First-principles data

The recoil ejection of O from the surface of rearranged form of fluorinated wurtzite ZnO(10-10), with F (kick 25° from the outward normal at a random open azimuth to the O atom, which has 3 O-Zn bonds to the surface and lies 1.73 Å below the highest atom, 1.34 nm² cell at 0 K) was studied in r2SCAN molecular dynamics (remark: not checked against measurements), where its threshold recoil energy equals 7.47 eV and its ratio of the threshold recoil energy to the frozen-atom removal energy equals 1.12.
Within r2SCAN molecular dynamics, the recoil ejection of CuO from the surface of initially bare Cu(111), then modified (added O: 9.1 per nm²) (kick along the outward normal to the group CuO as a whole with ligands that it shared with its neighbours, which has 6 Cu-Cu, 1 Cu-O and 2 O-Cu bonds to the surface and whose Cu lies 0.75 Å below the highest atom, 0.66 nm² cell at 0 K) (remark: this method missed its lab check on differences between elements' cohesive energies; may be off, as the trajectory didn't conserve energy well; the threshold for a recoil of one of its atoms alone could be quite different) is found to have a threshold recoil energy of 10.6 eV and a ratio of the threshold recoil energy to the frozen-atom removal energy of 1.38.